1. W thermal ALD on W(110) with WCl5 as the precursor and Zn(C2H5)2 as the co-reactant, doses: 10 Pa for 2 s then 100 Pa for 10 s, with 5 s purges: a mean-field microkinetic model on RPBE//rev-vdW-DF2 (worse than guessing on published processes) (remark: this model missed its lab check; no growth of W; that may be false, as this functional puts deposition too far uphill) net number of W atoms deposited per unit area per cycle at 100 °C 0.00 atoms/nm², net number of W atoms deposited per unit area per cycle at 200 °C 0.00 atoms/nm²